Computed values

- gaseous SnH3F, name: fluorotrihydridotin: r2SCAN-D4//ωB97X-D3(BJ) (remark: not checked against measurements) vertical ionization energy 11.49 eV, adiabatic ionization energy (the cation is rearranged) 9.13 eV, adiabatic electron affinity 0.34 eV, anion vertical detachment energy 1.89 eV
- cyclo[CH(O)CHCHCHCHCH]* → C6H6* + O* on Ir(111): rev-vdW-DF2 (remark: not checked against measurements) reaction energy (each species adsorbed separately) -0.51 eV
- Cl-covered Si(001)-2×1, reaction GeH2(g) + Cl* → GeH2Cl* (insertion in a surface bond) at a surface Si atom, 2.36 nm² cell: HSE06-D3(BJ)//r2SCAN+rVV10 (remark: not checked against measurements) adsorption energy before reaction (negative if bound) -0.55 eV, reaction energy (from the separated reactants to the product) -1.92 eV
- Al(CH3)/CoAl(110), Al/Co-terminated surface, 0.91 nm² surface supercell: optB88-vdW//rev-vdW-DF2 (remark: not checked against measurements) mean formation energy per adsorbate (8.8 per nm², against Al(s), CH4(g) and H2(g)) -0.86 eV
- cubic Al [Fm-3m], unsupported nanowire of diameter 0.46 nm with its axis along [110], made, 3 atoms per period: RPBE on rescaled r2SCAN geometries (remark: not checked against measurements) excess energy over the bulk crystal (0 K) 0.993 eV/atom, excess energy per nominal surface area (0 K) 1.12 J/m²
- gas-phase reaction Ti(C5Me5)(OMe)3 + NH3 → Ti(NH2)(OMe)3 + C5Me5H: CCSD(T)//PBE0-D3(BJ) (remark: not checked against measurements) reaction enthalpy at 298 K 85.7 kJ/mol
- wurtzite AlN [P6_3mc], cadmium dopant on an aluminum site (Cd_Al), μ_tot(q = +1) = 2 μB, μ_tot(q = 0) = 1 μB: DFT (r2SCAN) (remark: such values missed their lab check) emission width at 0 K (electron capture at charge +1) 0.41 eV
- MeOH adsorbed on bare monoclinic HfO2(-111), adsorbed as the whole molecule, 0.76 per square nanometre: HSE06-D3//r2SCAN+rVV10 adsorption energy (negative if bound) -1.47 eV
- amorphous SiO2 slab terminated with OH at an areal density of 4.1 nm⁻², etch step (*O)2Si(OH)2 + H2O(g) → (*O)Si(OH)3 + *OH (H2O breaking the Si-O back bond; once the site has reacted with 1 H2O), Si site with initial Si-O bond lengths of 1.62, 1.63, 1.63 and 1.64 Å, cleavage of the 1.63 Å bond, 1.45 nm² surface cell: r2SCAN+rVV10 (remark: one patch of a glass that a learned potential made; one site of one small amorphous model; the surface is metastable, as it has a lower form) Si-O distance at the transition state (a bond that the reaction forms) 1.80 Å, O-H distance at the transition state (a bond that the reaction forms) 1.31 Å, O-H distance at the transition state (a bond that the reaction breaks) 1.12 Å, Si-O distance at the transition state (a bond that the reaction breaks) 1.98 Å, lower bound on the transition state's imaginary frequency 710 cm-1
- the Σ3 (22-1)/(001)[1-10] asymmetric tilt grain boundary in diamond-cubic C: DFT (r2SCAN) (remark: not checked against measurements) work of cleaving the perfect crystal on the boundary's planes 13.47 J/m²
- the gas-phase reaction TiHI3 → TiI2 + HI: PBE0-D3(BJ) (remark: not checked against measurements) reaction enthalpy at 298 K 185.8 kJ/mol, reaction entropy at 298 K and 1 bar 152 J/(mol K)
- gas-phase dissociative electron attachment e⁻ + SnH3Et → SnH2Et + H⁻: r2SCAN-D4//ωB97X-D3(BJ) (remark: not checked against measurements) thermochemical threshold energy at 0 K 2.42 eV
- freestanding (010)-oriented monoclinic Hf0.5Zr0.5O2 (P21/c) thin film with a thickness of 6 cation layers, 27 Å² in-plane cell with alternate Hf and Zr layers, 1 O removed and 1 NH substituted at each of the two surfaces: HSE06 on r2SCAN+rVV10 geometries (remark: not checked against measurements; sensitive to the arrangement of H; the k-mesh can miss a band edge) ionisation energy (mean of both faces) 7.00 eV, electron affinity (mean of both faces) 2.59 eV, calculated band gap (counting any surface states) 4.4 eV
- N-terminated B1 TaN(111) in contact with fcc iridium (111), sequence from the lowest layer up, 3:4 near-coincidence of surface cells, strains within 0.5%, 30° rotation between one crystal's close-packed rows and the next's: DFT (PBEsol) (remark: the same calculation in r2SCAN missed its lab check; an idealized interface) work of adhesion (between the lower TaN and the upper Ir) 1.32 J/m²
- Si-O bond-breaking reaction in wet etching of borosilicate glass (modeled as a Si(OH)3-OB(OH)2 cluster) by aqueous HF2⁻, 3 additional explicit H₂O, etchant at 1 mol L⁻¹, associative reaction path: B3LYP-D4/C-PCM (remark: this method missed its lab check) Gibbs energy rise at 25 °C (between the two points that set ωB97M-V's barrier) 43.1 kJ/mol
- Y-doped rocksalt Zn0.67Mg0.33O with Y on 8.33% of cation sites and charge-compensating cation vacancies on 4.17%, cell and ions relaxed to zero stress, single Zn26Mg16Y4O48 SQS cell: r2SCAN+rVV10 (remark: not checked against measurements) lattice constant a 4.295 Å
- zinc-blende InP [F-43m], interstitial germanium (Ge_i) diffusion, path: the lowest for long-range travel, charge +2: DFT (PBEsol) migration barrier 1.28 eV
- gaseous In(OMe)3, name: trimethoxoindium: ωB97M-V without VV10//ωB97X-D3(BJ) dipole moment 0.02 D
- the gas-phase dissociation GaMe(OMe) → Ga(OMe) + CH3: r2SCAN-D4//ωB97X-D3(BJ) (remark: not checked against measurements) bond dissociation energy at 0 K 0.90 eV
- FE Hf0.5Zr0.5O2(111) (Pca2_1) between (111)-oriented gold plates with no voltage across them, 6-cation-layer film, cation-ordered, fcc Au electrodes strained to the film's lattice, monodomain, sharp interfaces, polarization referenced to the cubic fluorite phase: PBEsol on r2SCAN+rVV10 geometries (remark: the same calculation in HSE06 missed its lab check; the electrode is strained by up to 7.2%; an electrode reconstructed) electron barrier (interface that the polarization points away from) 2.25 eV, electron barrier (interface that the polarization points toward) 1.91 eV, hole barrier (interface that the polarization points away from) 1.78 eV, hole barrier (interface that the polarization points toward) 2.12 eV
- atomic nitrogen (one atom) on a pristine freestanding monolayer h-BN nanosheet, at the saddle point for passage through the sheet: rev-vdW-DF2 on r2SCAN+rVV10 geometries (remark: bonds of the sheet break open; changing places with one of the sheet's atoms may be far easier; changing places with one of the sheet's atoms is probably far easier) net spin moment 1 μB
- wurtzite CdSe [P63mc], Ge on Cd's site, with the pure elements as reservoirs: rev-vdW-DF2 with HSE06 band edges (remark: not checked against measurements) formation energy with Fermi level in mid gap 1.18 eV, most stable charge with Fermi level in mid gap 2 e
- Pd2In3 [P-3m1], (10-11) top surface, current in that plane and perpendicular to [-12-10], single crystal with fully diffuse surfaces: r2SCAN + a Boltzmann size-effect model (remark: not checked against measurements; its bulk resistivity comes from a calculation that missed its lab check) thin-film resistivity at 295 K (5 nm thick) 30.9 μΩ cm, thin-film resistivity at 295 K (10 nm thick) 21.2 μΩ cm, thin-film resistivity at 295 K (20 nm thick) 15.7 μΩ cm
- an O vacancy in a stack of amorphous HfO2 between W(110) electrodes, 1.2 Å from the electrode's outer plane at interface 1, at a site bonded to 1 Hf + 3 W, 8.8×10¹³ per cm²: DFT (r2SCAN) (remark: one site in one model) number of Bader electrons that the electrode gains from the defect 1.02, shortest distance across the vacancy, W-W 2.72 Å